Computed values

When SnGe3S4Se4 in P222 is calculated with r2SCAN50 (remark: doubtful: it includes the strain energy of another functional's geometry), the ΔE_mix vs. Pccm SnSSe and Pccm GeSSe is 9.267 meV/atom.
When Sn3GeS4Se4 in P222 is calculated with HSE06+D3(BJ) (remark: doubtful: it includes the strain energy of another functional's geometry), the ΔE_mix vs. Pccm SnSSe and Pccm GeSSe is 8.810 meV/atom.